{"formula": "Sc2ZrSiO7", "sg": "Cmc21, orthorhombic", "xc": "LDA", "electron band mass [m0]": 3.42}
{"formula": "Cu2PbO2", "sg": "C2/c", "case": "-0.75% biaxial strain in the (001) plane", "xc": "PBE", "electron band mass [m0]": 0.42}
{"formula": "WSSe", "sg": "P-6m2, hexagonal", "xc": "PW91", "remark": "doubtful", "electron band mass [m0]": 0.44}
{"formula": "ordered In0.8Al0.2P", "sg": "R3m, rhombohedral", "case": "uniaxial ε_[0001] = +2%, ε⊥ = 0", "xc": "vdW-DF-cx", "electron band mass [m0]": 0.08}
{"formula": "pyrophanite (MnTiO3)", "sg": "R-3", "xc": "PBE", "remark": "doubtful", "electron band mass [m0]": 2.50}
{"formula": "lisitsynite (KBSi2O6)", "xc": "PBEsol", "electron band mass [m0]": 0.52}
{"formula": "WSeTe", "sg": "P-6m2, hexagonal", "xc": "PBE+D3(BJ)", "remark": "doubtful", "electron band mass [m0]": 0.46}
{"formula": "B4AlSbAs4", "sg": "Cm", "xc": "WC", "remark": "doubtful", "electron band mass [m0]": 0.52}
{"formula": "α-GeSe", "xc": "rev-vdW-DF2", "electron band mass [m0]": 0.22}
{"formula": "ordered Cd0.5Zn0.5WO4", "sg": "P2, monoclinic", "case": "+3% (100) biaxial strain, out-of-plane dimension fixed", "xc": "PBE", "electron band mass [m0]": 1.82}
{"formula": "GeC7", "sg": "P-43m, cubic", "case": "ε_biax = -1% in the (001) plane", "xc": "GFN1-xTB (tight binding)", "electron band mass [m0]": 0.57}
{"formula": "MoS2", "case": "sheet, +0.5% uniaxial strain along a shortest lattice vector", "xc": "PBE", "electron band mass [m0]": 0.44}
{"formula": "Li2LuCl5", "sg": "I4/m, tetragonal", "case": "uniaxial ε_[110] = -2.25%, ε⊥ = 0", "xc": "LDA", "remark": "doubtful", "electron band mass [m0]": 1.02}
{"formula": "K3ScCl6", "sg": "Fm-3m", "xc": "r2SCAN", "remark": "doubtful", "electron band mass [m0]": 2.55}
{"formula": "Al3BN4", "sg": "Cm, monoclinic", "xc": "PBEsol", "electron band mass [m0]": 0.46}
{"formula": "OsRu3As8", "sg": "C2/m, monoclinic", "xc": "PBE", "electron band mass [m0]": 0.74}